{"formula": "CrMn8Ni9Al18", "sg": "C2/m", "xc": "DFT (r2SCAN)", "magnetic moment [μ_B/atom]": 0.68}